DFT results

| Formula | Symmetry | System | experimental value | Theory | Remark | Electron affinity [eV] |
|---|---|---|---|---|---|---|
| 4H-SnSe2 | P63mc | sheet, 3 layers | SnSe2 (P-3m1): electron affinity 5.18 eV (n-type) | r²SCAN+D3(BJ) | doubtful | 5.41 |